Crystal & Symmetry & Case & expt. & Method & Result \\
\hline
Ba$_{2}$GdAg$_{5}$Se$_{6}$ & No. 12 & - & - & PBE+U & a-axis length 14.53 Å; unit cell dimension b 4.395 Å; c 11.61 Å; angle β between the conventional lattice vectors a and c 94.10 ° \\
RbInS$_{2}$ & No. 122 & - & - & DFT-PBEsol & a-axis length 7.362 Å; c 8.753 Å; density 3.702 g/cm³; average nearest-neighbor distance ⟨d$_{NN}$⟩ 2.664 Å; smallest first-neighbour distance of indium 2.466 Å; d$_{max}$ from In to its first coordination shell 2.466 Å \\
YSc$_{2}$InN$_{4}$ & No. 25 & -1% biaxial strain in the (001) plane & - & DFT-r2SCAN & a-axis length 3.258 Å; unit cell dimension b 4.615 Å; c 6.607 Å; density 5.846 g/cm³; average nearest-neighbor distance ⟨d$_{NN}$⟩ 2.267 Å; smallest first-neighbour distance of indium 2.308 Å \\
strontium germanate & No. 155 & at 20 GPa & SrGeO3 (triclinic, P-1) at ambient pressure: density = 4.47 g/cm³ (direct density measurement) & DFT-PBE & a-axis length 5.559 Å; c 13.02 Å; density 5.955 g/cm³; average nearest-neighbor distance ⟨d$_{NN}$⟩ 1.983 Å; smallest first-neighbour distance of oxygen 1.908 Å; d$_{max}$ from O to its first coordination shell 1.945 Å \\